Formula	Symmetry	System	Method	Remark	Result	experimental value
monoclinic HgTeSe$_2$	C2/m, monoclinic	two-dimensional structure, 3 layers	MVS	-	electron affinity χ 4.11 eV	-
MgVPd14	P4/mmm	Cu substituting for Pd (site 1 of 5), 1 in 28	r2SCAN+D3(BJ)	-	DOS near E$_F$ (about ±0.4 eV) 1.096 states/eV per atom; spin polarization near the Fermi level 19.14 %; largest atomic spin magnetic moment 1.744 μB	-
tetragonal Mo$_2$V	I4/mmm, tetragonal	neutral C$_{\mathrm{i}}$ center, 27-atom cell, Mo-rich	BEEF-vdW	doubtful: it includes the strain energy of another functional's geometry	energy of formation 0.52 eV	-
tetragonal InPt$_6$Nb	P4/mmm, tetragonal	W$_{\mathrm{Nb}}$ center, 1 in 4	HSE	-	ΔE$_{sub}$ 2.52 eV	-
tetragonal ZnCdSSe	P$\bar{4}$m2, tetragonal	P$_{\mathrm{S}}$ center, 1 in 8	GGA-PBEsol	-	ΔE$_{sub}$ 2.19 eV	-
trigonal SnMn$_2$F$_6$	P$\bar{3}$1m, trigonal	(11$\bar{2}$0) face, 11.1 Å film	PBEsol+DMFT	-	max. long-lived d moment (PM state) 4.917 μB; largest instantaneous d-shell moment m$_{inst}$ 4.925 μB	-
beta-USi$_2$	-	(11$\bar{2}$0) face, 4.0 Å film	PBEsol+SOC	-	E$_{vac}$ − E$_F$ 4.07 eV	USi2 (phase not stated): work function 3 eV (thermionic emission)
orthorhombic VZr$_4$C$_2$N$_3$	Imm2, orthorhombic	neutral C$_{\mathrm{N}}$ center (site 3 of 3), 30-atom cell, from the pure elements	GGA-PBEsol	-	energy of formation 1.93 eV	-
monoclinic Sn$_3$Sr$_2$O$_8$	C2/m, monoclinic	-	HSE	-	lowest photon energy hν with α ≥ 10 μm⁻¹ 5.305 eV; optical reflectance for 589 nm light 8.371 %; n(589 nm) 1.814; k (589 nm) 0.000; n(193 nm) 2.046; k (193 nm) 0.337	-
hexagonal ZrSc$_2$S$_3$	P6$_3$/mmc, hexagonal	-	HSE	-	DOS near E$_F$ (about ±0.4 eV) 0.341 states/eV per atom	-
Y3ScO6	R-3	K substituting for Sc (site 1 of 2), 1 in 4	r²SCAN	-	total spin magnetic moment of the cell 2 μB; largest atomic spin magnetic moment 0.226 μB	-
wurtzite AlSb	-	-	LDA	-	calculated band-gap energy 0.92 eV	AlSb (phase not stated): band gap 1.6 eV (indirect, conduction minimum near X)
rhombohedral TiCl$_2$	R3m, rhombohedral	two-dimensional structure, 2 layers	rVV10	-	ionization potential (IP) 4.47 eV	-
monoclinic In$_5$ZnPd$_6$	C2/m, monoclinic	(010) face, 13.7 Å film	r2SCAN+SOC	-	E$_{vac}$ − E$_F$ 4.52 eV	-
Ta4NbW5	Cmmm	-	r²SCAN	doubtful	excess enthalpy over a mechanical mixture of I4/mmm Ta$_2$W$_3$ and I4/mmm Ta$_2$Nb$_3$ 9.395 meV atom⁻¹	-
tetragonal Cu$_4$Ag$_5$	I4/mmm, tetragonal	(101) face, 11.3 Å film	BEEF-vdW	-	E$_{vac}$ − E$_F$ 4.43 eV	-
B2 PdMn	Pm$\bar{3}$m, cubic	Re$_{\mathrm{Mn}}$ center, 1 in 16	PBEsol+DMFT	-	max. long-lived d moment (PM state) 4.041 μB; largest instantaneous d-shell moment m$_{inst}$ 4.116 μB	-
Y5PtS4	I4/mmm	(100) surface, 7.8 Å film	HSE	-	DOS near E$_F$ (about ±0.2 eV) 0.419 states/eV per atom	-
CuRhSr$_2$O$_6$	-	(100) slab, about 10 Å thick, with S for the outermost O	LDA	-	E$_{vac}$ − E$_F$ 5.76 eV	-
cubic Al$_2$CuRu	Fm$\bar{3}$m, cubic	(110) face, 6.3 Å film	r2SCAN+SOC	-	E$_{vac}$ − E$_F$ 4.79 eV	-
rhombohedral Pd$_3$RhTe$_6$	R3, rhombohedral	neutral V$_{\mathrm{Te}}$ center (site 1 of 2), 30-atom cell	HSE	-	DOS near E$_F$ (about ±0.4 eV) 0.442 states/eV per atom	-
tetragonal Sn$_4$Rh	I4$_1$/acd, tetragonal	(001) face, 5.8 Å film	vdW-DF3-opt2	doubtful: it includes the strain energy of another functional's geometry	surface energy per unit area 0.63 J/m^2	-
TaCuLi2Te4	P-42m, tetragonal	-	HSE	doubtful	m$_h$* (harmonic average over directions) 0.910 m0	-
monoclinic ZrHfS$_3$Se	C2/m, monoclinic	two-dimensional structure, 3 layers	HSE06+D3	-	calculated band-gap energy 1.49 eV	-
monoclinic K$_2$HOCl	P2$_1$/m, monoclinic	-	SevenNet-0 (machine-learned potential)	without LO-TO splitting	highest Γ-point phonon frequency 3685 cm-1	-
La2AuCu4Sn3	C222	Li substituting for Cu (site 1 of 3), 1 in 12	r²SCAN	-	a-axis length 6.332 angstrom; b-axis lattice constant 6.377 angstrom; cell length c 10.42 angstrom; ⟨d$_{NN}$⟩ (dopant site, 4-fold coordination) 2.667 angstrom; change in average atomic volume 0.567 %	-
orthorhombic TlF$_3$	Pnma, orthorhombic	(010) face, 10.6 Å film	r²SCAN	-	ionization potential (IP) 10.07 eV	-
triclinic Mo$_3$TaSe$_4$Te$_4$	P1, triclinic	neutral Te$_{\mathrm{Se}}$ center (site 2 of 4), 24-atom cell, from the pure elements	r2SCAN+rVV10	-	energy of formation 0.81 eV	-
GaBAs2	I-42d	neutral As vacancy, 64-atom cell	HSE	-	calculated maximum gap around the Fermi energy 1.220 eV; calculated HOMO-LUMO energy gap ΔE$_{HL}$ 0.000 eV	-
cubic Zn$_2$ZrMg	Fm$\bar{3}$m, cubic	(110) face, 11.5 Å film	r2SCAN+D3(BJ)	-	calculated band-gap energy 0.00 eV	-
Nb2WReSe8	Pmm2, #25	neutral Re-on-Se antisite defect (site 4 of 4), 24-atom supercell	LDA	-	DOS near E$_F$ (about ±0.4 eV) 0.363 states/eV per atom; total spin magnetic moment of the cell 0.003 μB; largest atomic spin magnetic moment 0.001 μB	-
rhombohedral AgAu$_2$RhMg$_4$	R$\bar{3}$m, rhombohedral	(11$\bar{2}$0) face, 11.3 Å film	optPBE-vdW	doubtful: it includes the strain energy of another functional's geometry	surface energy per unit area 1.03 J/m^2	-